Calculated properties

BaBi2O6 (P-31m), electrons by r2SCAN with spin–orbit coupling → maximum S²σ/τ at 300 K 2.8 ×10¹⁰ W/(m K² s), maximum S²σ/τ at 600 K 7.6 ×10¹⁰ W/(m K² s), maximum S²σ/τ at 900 K 13 ×10¹⁰ W/(m K² s)
BZO (BaZrO3) (No. 140), O 1s core level, reference: IrO2, in space group 136 by r2SCAN → electron binding energy with the valence band edge Ev taken as zero 527.57 eV, core-level shift -2.43 eV, ΔBE (initial-state contribution) -3.87 eV, core-hole screening contribution to the binding energy shift 1.44 eV
Ga2AlN3 (No. 44), n-type carriers by HSE06 with spin–orbit coupling → Seebeck coefficient (1e+18 cm⁻³ doping, 600 K) -400 μV/K, Seebeck coefficient (1e+19 cm⁻³ doping, 600 K) -210 μV/K, Seebeck coefficient (1e+20 cm⁻³ doping, 600 K) -69 μV/K
Ti2AlN (No. 194), for T = 300 K by r2SCAN → size of cubic forces relative to harmonic forces in per cent for classical thermal motion 13, percentage contribution of four-phonon processes to the scattering of heat-carrying phonons 10, percentage contribution of tunneling to thermal conductivity 0.00
Sr3Sc4O9 (No. 146) by r2SCAN (remark: signs depend on the cell's orientation) → piezoelectric tensor component e11 -0.11 C/m², piezoelectric tensor component e14 0.23 C/m², piezoelectric tensor component e15 -0.14 C/m², piezoelectric tensor component e22 0.02 C/m², piezoelectric tensor component e31 -0.03 C/m², piezoelectric tensor component e33 -3.14 C/m²
Ge2Se3S (Cm) by r2SCAN+rVV10 → gravimetric heat capacity at constant volume (298 K) 0.333 J/(g K)
Mg4CdS5 (P3m1) by HSE06 → electronic contribution to the dielectric constant 3.99, RI 2.00, birefringence 0.015, reflectivity below the band gap 0.111, αe 27.7 Å³ per formula unit
SrNbAsO6 (No. 149) by r2SCAN (remark: signs depend on the cell's orientation) → piezoelectric coefficient d14 -7.7 pC/N, piezoelectric coefficient d22 3.1 pC/N